First-principles data

W2MoO9 (Cmmm), +3.6% biaxial strain in the (001) plane / PBEsol (remark: doubtful: the gap is so narrow that the bands may be inverted) / mean electron mass 0.22 m_e